Relaxed structures from a DFT study of Si on Ga's site at the Ga core of the 30° Shockley partial in GaSb (F-43m)

They can include metastable forms and reference structures, such as a clean host or a free molecule. Learned potentials proposed many of the starting structures, and made any amorphous part.

The defect in the dipole's cell (Ga287Sb288Si, charge +1), relaxed in r2SCAN:
576
Lattice="23.1983 -21.2788 1.0439 21.9976 21.2788 -0.9209 0 0 17.3492" pbc="T T T"
Sb 13.516 10.174 -0.385
Ga 31.075 11.063 -0.315
Sb 18.604 6.638 -0.197
Sb 26.127 6.624 -0.165
Ga 21.115 7.511 -0.163
Ga 28.622 7.504 -0.223
Sb 21.087 10.166 -0.176
Sb 28.592 10.155 -0.228
Ga 16.043 11.04 -0.248
Ga 23.594 11.045 -0.171
Sb 16.08 13.708 -0.217
Ga 26.095 14.587 -0.165
Sb 23.705 3.085 -0.078
Ga 18.671 3.984 -0.125
Ga 26.197 3.973 -0.106
Sb 23.595 13.702 -0.133
Ga 18.604 14.587 -0.143
Sb 18.676 17.246 -0.054
Sb 26.121 17.243 -0.086
Ga 21.198 18.159 -0.027
Sb 14.02 -0.485 0.149
Ga 16.462 0.448 0.059
Ga 23.825 0.433 0.053
Ga 14.038 -3.148 0.304
Ga 29.066 -3.091 0.271
Sb 31.702 -7.488 0.44
Ga 11.611 -6.831 0.5
Sb 11.629 -4.218 0.508
Sb 34.273 -3.871 0.461
Sb 9.079 -7.585 0.639
Ga 34.238 -6.586 0.552
Ga 6.61 -3.133 0.771
Si 36.786 -3.043 0.935
Sb 6.652 -0.455 0.933
Ga 4.217 0.481 1.045
Sb 44.605 -0.455 1.179
Ga 42.137 0.46 1.242
Sb 4.569 3.122 1.304
Sb 36.918 -0.419 1.371
Ga 7.125 3.987 1.375
Sb 7.18 6.649 1.48
Ga 37.317 4.056 1.617
Sb 37.355 6.692 1.652
Ga 9.716 7.494 1.694
Sb 12.36 3.041 1.832
Sb 34.842 3.193 1.813
Ga 32.36 7.561 1.794
Sb 32.342 10.199 1.824
Ga 12.255 11.076 1.76
Ga 14.866 3.972 1.95
Sb 14.811 6.632 1.864
Sb 29.885 6.636 1.935
Sb 17.312 10.175 1.936
Ga 27.341 11.036 1.95
Sb 10.368 -0.678 2.003
Ga 29.941 3.982 2.005
Sb 22.372 6.625 2.016
Ga 17.328 7.514 1.958
Ga 24.873 7.505 2.005
Sb 24.842 10.158 1.994
Ga 19.829 11.05 1.99
Sb 19.844 13.709 2.031
Sb 27.332 13.687 1.984
Ga 22.355 14.595 2.046
Sb 32.497 -0.436 2.131
Sb 19.94 3.092 2.068
Sb 27.458 3.09 2.066
Ga 22.441 3.972 2.078
Sb 22.405 17.252 2.137
Ga 24.913 18.152 2.112
Sb 25.128 -0.454 2.212
Ga 20.095 0.443 2.243
Ga 27.617 0.438 2.17
Ga 22.776 -17.26 2.346
Sb 17.609 -0.451 2.289
Ga 12.737 0.433 2.262
Sb 20.271 -18.159 2.377
Sb 22.837 -14.607 2.427
Ga 25.348 -13.722 2.44
Ga 22.831 -6.641 2.441
Sb 22.771 -3.987 2.371
Ga 17.755 -3.104 2.396
Ga 25.273 -3.105 2.377
Ga 17.851 -13.71 2.49
Sb 17.854 -11.061 2.518
Sb 25.371 -11.065 2.473
Ga 20.352 -10.177 2.472
Ga 27.887 -10.186 2.521
Sb 20.33 -7.525 2.456
Sb 27.879 -7.526 2.495
Ga 15.315 -6.664 2.535
Sb 15.274 -4.01 2.482
Sb 30.369 -3.981 2.475
Ga 30.394 -6.64 2.583
Ga 10.338 -3.267 2.614
Ga 32.876 -3.038 2.561
Sb 32.939 -11.102 2.689
Ga 12.85 -10.225 2.658
Sb 12.836 -7.583 2.692
Ga 34.781 0.687 2.69
Sb 35.472 -7.52 2.759
Ga 7.827 -6.717 2.826
Sb 7.842 -4.074 2.886
Ga 37.997 -6.671 2.964
Ga 8.113 0.45 2.993
Sb 38.05 -3.985 3.052
Ga 40.633 -3.105 3.145
Sb 3.054 -0.459 3.218
Ga 0.584 0.459 3.284
Sb 40.896 -0.46 3.39
Ga 38.423 0.378 3.503
Sb 8.434 3.066 3.53
Sb 38.537 3.074 3.721
Ga 36.111 7.554 3.842
Ga 11 3.88 3.924
Sb 10.995 6.572 3.895
Ga 33.627 4.155 3.973
Sb 33.592 6.764 3.97
Ga 13.515 7.494 4.007
Sb 13.516 10.175 3.957
Ga 31.094 11.051 4.018
Sb 18.597 6.632 4.143
Ga 28.632 7.517 4.11
Sb 28.597 10.167 4.108
Ga 16.033 11.069 4.084
Sb 16.054 13.744 4.119
Sb 16.15 3.088 4.162
Sb 31.205 3.091 4.155
Ga 18.664 3.975 4.217
Ga 26.2 3.972 4.23
Sb 26.138 6.626 4.17
Ga 21.109 7.509 4.176
Sb 21.086 10.166 4.161
Ga 23.594 11.049 4.166
Sb 23.604 13.707 4.203
Ga 18.584 14.598 4.198
Ga 26.109 14.593 4.171
Sb 26.157 17.252 4.249
Ga 31.265 0.413 4.318
Sb 23.71 3.088 4.257
Sb 18.623 17.256 4.291
Ga 21.152 18.156 4.311
Sb 28.8 -0.456 4.393
Sb 21.392 -0.449 4.397
Ga 16.293 0.443 4.428
Ga 23.876 0.438 4.374
Sb 24.003 -18.158 4.509
Ga 26.525 -17.26 4.525
Ga 21.51 -3.102 4.53
Sb 13.792 -0.48 4.544
Ga 19.023 -17.276 4.566
Sb 19.083 -14.617 4.64
Sb 26.596 -14.604 4.614
Ga 21.584 -13.725 4.605
Sb 21.6 -11.068 4.638
Ga 24.106 -10.183 4.637
Sb 24.09 -7.527 4.619
Ga 26.6 -6.65 4.649
Ga 19.077 -6.646 4.626
Sb 19.02 -3.993 4.562
Sb 26.55 -3.995 4.566
Ga 14.011 -3.129 4.645
Ga 29.057 -3.098 4.608
Ga 29.121 -13.727 4.682
Sb 29.155 -11.062 4.705
Ga 16.606 -10.184 4.698
Sb 16.584 -7.536 4.688
Sb 14.121 -11.092 4.792
Ga 31.681 -10.185 4.831
Sb 31.693 -7.507 4.777
Ga 11.548 -6.656 4.846
Sb 34.235 -3.888 4.789
Ga 34.211 -6.576 4.884
Sb 11.524 -3.986 4.861
Sb 9.073 -7.579 4.977
Ga 6.67 -3.146 5.103
Sb 6.918 -0.479 5.21
Ga 34.894 0.694 5.199
Ga 36.785 -3.064 5.252
Ga 4.42 0.453 5.336
Sb 44.511 -0.456 5.548
Ga 42.037 0.455 5.635
Sb 4.597 3.11 5.631
Sb 37.183 -0.458 5.693
Ga 7.139 3.978 5.694
Sb 7.191 6.643 5.804
Ga 37.345 4.054 5.912
Sb 37.367 6.692 5.985
Ga 9.723 7.495 6.024
Sb 34.873 3.198 6.07
Ga 12.252 11.093 6.095
Sb 12.321 3.023 6.189
Sb 14.798 6.618 6.208
Ga 32.355 7.567 6.174
Sb 32.342 10.203 6.18
Ga 14.847 3.95 6.295
Ga 29.933 3.985 6.302
Sb 29.879 6.639 6.273
Ga 17.316 7.513 6.292
Ga 24.876 7.504 6.338
Sb 17.303 10.178 6.265
Sb 24.84 10.157 6.33
Ga 19.823 11.049 6.324
Ga 27.339 11.032 6.289
Sb 27.325 13.681 6.329
Sb 32.738 -0.381 6.417
Sb 19.946 3.094 6.404
Sb 27.453 3.088 6.405
Ga 22.445 3.973 6.415
Sb 22.374 6.627 6.351
Sb 19.841 13.708 6.361
Ga 22.353 14.596 6.377
Ga 24.913 18.157 6.432
Ga 20.122 0.444 6.539
Sb 22.402 17.253 6.457
Sb 17.644 -0.456 6.559
Sb 25.092 -0.457 6.578
Ga 27.568 0.436 6.553
Sb 20.249 -18.161 6.722
Ga 22.76 -17.262 6.689
Sb 22.769 -3.989 6.713
Ga 17.758 -3.108 6.72
Ga 25.27 -3.108 6.715
Sb 22.829 -14.607 6.768
Ga 17.857 -13.705 6.823
Ga 25.339 -13.716 6.781
Sb 25.369 -11.059 6.811
Ga 20.354 -10.175 6.812
Sb 20.328 -7.523 6.799
Sb 27.885 -7.518 6.833
Ga 22.828 -6.642 6.782
Sb 15.278 -4.015 6.801
Sb 30.371 -3.96 6.815
Ga 12.569 0.418 6.763
Sb 17.856 -11.057 6.858
Ga 27.886 -10.18 6.862
Ga 15.322 -6.668 6.86
Ga 30.402 -6.625 6.915
Ga 32.879 -3.013 6.87
Sb 32.941 -11.103 7.025
Ga 12.851 -10.228 6.959
Sb 12.84 -7.588 6.956
Sb 35.469 -7.505 7.091
Ga 10.307 -3.263 7.14
Ga 7.82 -6.728 7.17
Ga 37.995 -6.649 7.337
Sb 7.816 -4.089 7.26
Sb 38.043 -3.986 7.432
Ga 40.586 -3.11 7.52
Sb 3.106 -0.452 7.477
Ga 7.94 0.476 7.498
Ga 0.633 0.459 7.56
Sb 10.291 -0.671 7.751
Sb 40.771 -0.45 7.794
Ga 38.291 0.491 7.947
Sb 8.394 3.088 7.887
Sb 38.514 3.147 8.081
Sb 10.984 6.579 8.237
Ga 36.111 7.562 8.175
Ga 10.977 3.892 8.274
Ga 33.636 4.009 8.293
Sb 33.626 6.664 8.299
Ga 13.507 7.499 8.345
Sb 13.514 10.179 8.29
Ga 28.623 7.503 8.45
Sb 28.592 10.154 8.446
Ga 16.038 11.056 8.428
Ga 31.076 11.061 8.357
Sb 16.169 3.087 8.498
Sb 31.171 3.123 8.482
Ga 18.669 3.989 8.549
Sb 18.601 6.646 8.478
Sb 26.128 6.624 8.509
Ga 21.113 7.515 8.512
Sb 21.082 10.171 8.498
Ga 23.59 11.048 8.503
Sb 16.067 13.722 8.458
Sb 23.589 13.705 8.542
Ga 18.591 14.597 8.532
Ga 26.09 14.588 8.51
Ga 31.395 0.483 8.557
Sb 23.706 3.085 8.597
Ga 26.198 3.972 8.568
Sb 26.112 17.243 8.589
Sb 18.654 17.255 8.62
Ga 21.178 18.157 8.647
Sb 21.338 -0.45 8.748
Sb 28.907 -0.446 8.69
Ga 16.462 0.449 8.734
Ga 23.826 0.432 8.727
Sb 24.012 -18.159 8.836
Ga 26.534 -17.263 8.85
Sb 14.02 -0.484 8.824
Ga 19.022 -17.263 8.913
Sb 26.601 -14.607 8.941
Ga 21.583 -13.72 8.946
Sb 19.006 -3.989 8.902
Sb 26.552 -3.986 8.905
Ga 21.5 -3.102 8.869
Ga 29.059 -3.094 8.943
Sb 19.081 -14.607 8.982
Ga 29.127 -13.737 9.011
Sb 21.604 -11.064 8.976
Sb 29.156 -11.07 9.04
Ga 16.595 -10.186 9.036
Ga 24.11 -10.18 8.977
Sb 16.569 -7.535 9.029
Sb 24.096 -7.524 8.957
Ga 19.064 -6.643 8.966
Ga 26.606 -6.643 8.985
Ga 14.038 -3.148 8.979
Sb 14.098 -11.068 9.129
Sb 31.688 -7.506 9.113
Sb 34.225 -3.88 9.115
Ga 31.678 -10.185 9.165
Ga 11.611 -6.832 9.174
Ga 34.203 -6.566 9.216
Sb 11.629 -4.218 9.182
Sb 9.08 -7.586 9.312
Ga 6.604 -3.134 9.446
Ga 36.767 -3.032 9.606
Sb 6.65 -0.455 9.607
Ga 4.215 0.48 9.718
Sb 44.6 -0.457 9.853
Ga 42.129 0.452 9.917
Sb 4.568 3.121 9.979
Ga 7.124 3.987 10.05
Sb 36.931 -0.387 10.073
Sb 7.18 6.649 10.154
Ga 37.317 4.061 10.292
Sb 37.357 6.697 10.328
Ga 9.716 7.496 10.368
Ga 12.252 11.093 10.431
Sb 12.361 3.042 10.506
Sb 34.832 3.225 10.494
Sb 14.81 6.635 10.539
Ga 32.361 7.564 10.467
Sb 32.343 10.202 10.497
Ga 14.866 3.974 10.624
Sb 29.886 6.637 10.609
Ga 17.326 7.523 10.634
Sb 17.306 10.186 10.614
Ga 27.341 11.036 10.623
Sb 10.368 -0.678 10.677
Sb 19.94 3.094 10.741
Sb 27.46 3.09 10.74
Ga 29.943 3.983 10.678
Sb 22.372 6.627 10.689
Ga 24.874 7.505 10.679
Sb 24.841 10.158 10.667
Ga 19.825 11.055 10.666
Sb 19.836 13.715 10.705
Sb 27.331 13.687 10.657
Ga 22.349 14.598 10.723
Sb 32.516 -0.43 10.805
Ga 27.619 0.437 10.843
Ga 22.442 3.973 10.752
Sb 22.393 17.254 10.813
Ga 24.904 18.152 10.788
Sb 25.13 -0.453 10.887
Ga 12.736 0.434 10.937
Ga 20.095 0.444 10.917
Ga 22.771 -17.262 11.021
Sb 22.773 -3.986 11.048
Sb 17.61 -0.45 10.963
Sb 20.267 -18.163 11.052
Sb 22.836 -14.608 11.102
Ga 25.347 -13.724 11.115
Sb 25.369 -11.066 11.148
Ga 20.354 -10.174 11.147
Sb 20.332 -7.522 11.131
Ga 22.833 -6.639 11.117
Ga 17.756 -3.104 11.07
Ga 25.275 -3.104 11.054
Ga 17.851 -13.705 11.166
Sb 17.856 -11.057 11.193
Ga 27.884 -10.187 11.196
Sb 27.876 -7.528 11.171
Ga 15.316 -6.664 11.209
Sb 15.275 -4.01 11.156
Sb 30.349 -3.98 11.156
Ga 32.851 -3.046 11.199
Ga 12.852 -10.225 11.333
Ga 30.389 -6.64 11.253
Ga 10.337 -3.268 11.288
Ga 34.806 0.714 11.324
Sb 32.94 -11.101 11.362
Sb 12.837 -7.583 11.366
Sb 35.474 -7.504 11.417
Ga 7.826 -6.718 11.499
Sb 7.84 -4.075 11.559
Ga 38.004 -6.651 11.659
Ga 8.112 0.45 11.666
Sb 38.064 -3.99 11.758
Ga 40.612 -3.12 11.841
Sb 3.053 -0.459 11.892
Ga 0.583 0.459 11.956
Sb 40.893 -0.468 12.068
Ga 38.43 0.404 12.158
Sb 8.434 3.066 12.204
Sb 38.542 3.09 12.401
Ga 36.114 7.557 12.519
Ga 11 3.881 12.599
Sb 10.995 6.573 12.57
Sb 33.59 6.782 12.65
Sb 13.516 10.179 12.627
Ga 33.623 4.178 12.652
Ga 13.515 7.497 12.681
Ga 31.095 11.051 12.693
Sb 16.151 3.089 12.836
Sb 31.207 3.098 12.83
Sb 18.597 6.631 12.816
Sb 26.139 6.626 12.844
Ga 28.633 7.518 12.784
Sb 21.086 10.166 12.834
Sb 28.598 10.168 12.782
Ga 23.594 11.049 12.84
Ga 16.034 11.069 12.774
Sb 16.054 13.745 12.807
Ga 26.109 14.593 12.845
Sb 23.711 3.089 12.931
Ga 18.664 3.974 12.89
Ga 26.201 3.972 12.903
Ga 21.109 7.509 12.85
Sb 23.604 13.707 12.875
Ga 18.583 14.598 12.88
Sb 26.157 17.252 12.921
Ga 23.877 0.438 13.048
Ga 31.271 0.42 12.98
Sb 18.624 17.257 12.977
Ga 21.152 18.156 12.999
Sb 28.805 -0.451 13.068
Sb 21.392 -0.449 13.071
Ga 16.293 0.443 13.102
Sb 24.002 -18.158 13.183
Ga 19.025 -17.266 13.239
Ga 26.524 -17.26 13.2
Sb 19.02 -3.992 13.237
Sb 26.55 -3.993 13.249
Ga 21.51 -3.101 13.206
Sb 13.792 -0.479 13.218
Sb 19.087 -14.61 13.314
Sb 26.597 -14.603 13.288
Ga 21.587 -13.721 13.28
Sb 21.602 -11.064 13.313
Ga 24.108 -10.181 13.313
Sb 24.092 -7.525 13.296
Ga 19.078 -6.644 13.301
Ga 26.602 -6.648 13.325
Ga 14.011 -3.129 13.319
Ga 29.057 -3.093 13.29
Ga 29.121 -13.725 13.356
Sb 29.157 -11.06 13.379
Ga 16.607 -10.182 13.373
Sb 16.585 -7.533 13.364
Sb 31.695 -7.503 13.447
Sb 34.242 -3.882 13.436
Sb 14.123 -11.089 13.468
Ga 31.682 -10.182 13.502
Ga 11.549 -6.656 13.52
Ga 34.212 -6.569 13.542
Sb 11.524 -3.986 13.534
Sb 9.073 -7.58 13.65
Ga 6.67 -3.146 13.776
Ga 34.895 0.719 13.835
Ga 36.79 -3.055 13.919
Sb 6.918 -0.479 13.884
Ga 4.42 0.453 14.009
Sb 44.517 -0.455 14.225
Sb 37.179 -0.447 14.342
Ga 42.046 0.458 14.293
Sb 4.598 3.111 14.305
Ga 7.14 3.979 14.368
Sb 7.193 6.645 14.479
Ga 37.347 4.057 14.589
Sb 34.874 3.209 14.741
Sb 37.369 6.694 14.664
Ga 9.724 7.496 14.699
Ga 12.255 11.087 14.769
Sb 12.322 3.023 14.863
Sb 14.799 6.616 14.881
Sb 29.879 6.641 14.949
Ga 32.353 7.572 14.855
Sb 17.309 10.167 14.942
Sb 32.341 10.208 14.859
Ga 14.847 3.949 14.969
Ga 29.933 3.988 14.976
Sb 22.375 6.626 15.024
Ga 17.319 7.504 14.968
Ga 24.877 7.503 15.012
Sb 24.841 10.156 15.004
Ga 19.828 11.043 15.001
Ga 27.34 11.031 14.963
Sb 19.849 13.703 15.034
Sb 27.326 13.681 15.002
Sb 32.75 -0.352 15.085
Sb 19.946 3.093 15.077
Sb 27.453 3.091 15.08
Ga 22.445 3.973 15.088
Ga 22.36 14.594 15.053
Sb 22.414 17.252 15.133
Ga 24.923 18.158 15.108
Sb 17.644 -0.456 15.234
Ga 20.122 0.443 15.213
Ga 27.568 0.439 15.224
Sb 25.093 -0.456 15.253
Sb 20.251 -18.159 15.394
Ga 22.761 -17.26 15.363
Sb 22.831 -14.605 15.442
Sb 22.768 -3.988 15.39
Ga 17.757 -3.108 15.394
Ga 25.269 -3.106 15.393
Ga 12.569 0.417 15.438
Ga 17.859 -13.703 15.498
Ga 25.342 -13.713 15.455
Sb 17.857 -11.056 15.534
Sb 25.373 -11.056 15.486
Ga 20.355 -10.174 15.487
Ga 27.891 -10.175 15.536
Sb 20.329 -7.522 15.475
Sb 27.893 -7.512 15.509
Ga 15.322 -6.667 15.535
Ga 22.829 -6.641 15.458
Sb 15.277 -4.014 15.476
Sb 30.392 -3.952 15.499
Ga 32.902 -2.979 15.504
Ga 12.851 -10.227 15.634
Sb 12.84 -7.587 15.631
Ga 30.413 -6.618 15.588
Sb 32.942 -11.101 15.698
Sb 35.467 -7.507 15.755
Ga 7.821 -6.728 15.844
Ga 10.308 -3.263 15.813
Sb 7.818 -4.089 15.933
Ga 37.987 -6.664 16.033
Sb 38.036 -3.965 16.141
Ga 40.609 -3.095 16.215
Sb 3.111 -0.451 16.153
Ga 0.638 0.462 16.234
Ga 7.94 0.476 16.172
Sb 10.291 -0.671 16.426
Sb 40.791 -0.441 16.465
Ga 38.303 0.466 16.581
Sb 8.395 3.088 16.561
Sb 38.507 3.128 16.76
Ga 10.978 3.891 16.948
Sb 10.984 6.578 16.911
Ga 36.109 7.562 16.85
Ga 33.64 4.002 16.967
Sb 33.627 6.66 16.977
Ga 13.509 7.494 17.019
Ga 31.39 0.486 17.223
Sb 16.169 3.086 17.172
Sb 31.171 3.126 17.158
Sb 21.337 -0.45 17.423
Sb 28.904 -0.444 17.364
Sb 24.016 -18.156 17.51
Ga 26.538 -17.259 17.524
Ga 21.497 -3.102 17.544
Ga 19.018 -17.273 17.586
Sb 26.605 -14.602 17.616
Ga 21.582 -13.724 17.62
Sb 24.098 -7.523 17.631
Ga 19.062 -6.644 17.641
Sb 19.004 -3.989 17.576
Sb 26.557 -3.985 17.58
Sb 19.078 -14.614 17.655
Ga 29.133 -13.731 17.686
Sb 21.604 -11.067 17.65
Sb 29.164 -11.061 17.714
Ga 16.594 -10.187 17.711
Ga 24.11 -10.18 17.652
Sb 16.568 -7.535 17.705
Ga 26.608 -6.642 17.659
Sb 14.097 -11.068 17.805
Ga 31.69 -10.175 17.839
